Task: estimate the r2SCAN+rVV10 result for Bi₃Ba₂ (space group #52).
Answer: E_form -0.9 eV per atom

Task: estimate the r2SCAN meta-GGA result for ZnRh₆Mn₅ (space group #71).
Answer: E_form -0.4 eV per atom

Task: estimate the r2SCAN+rVV10 result for C₁₂H₁₇ClFNO (space group #4).
Answer: E_form -0.3 eV per atom

Q: What does r2SCAN meta-GGA give for Zn₁₅Ni₂Y₂ (space group #166)?
A: The E_form is -0.3 eV per atom.

Q: What does r2SCAN+rVV10 give for HfSrCl₆ (space group #148)?
A: The E_form is -2.4 eV per atom.

Task: estimate the r2SCAN meta-GGA result for SnSbO₂Br (space group #63).
Answer: E_form -1.2 eV per atom

Q: What does r2SCAN meta-GGA give for BaMgB2O5 (space group C2)?
A: The E_form is -2.9 eV per atom.

Q: What does r2SCAN meta-GGA give for La14Co3Au6 (space group P3m1)?
A: The E_form is -0.5 eV per atom.